ordered Hf0.4Zr0.6N (space group I4/mmm, no. 139), (1 1 0) surface plane, 9.1 Å slab by r2SCAN → average distance from each atom to its closest neighbor 2.189 Å, distance between the top and bottom atomic planes of the slab 7.023 Å, minimum distance between any two atoms 2.080 Å
CaCu2Ge (space group P63/mmc, no. 194), (10-10) surface plane, 10.7 Å slab by OFR2 (remark: doubtful) → DOS near E_F (about ±0.2 eV) 0.472 states/eV per atom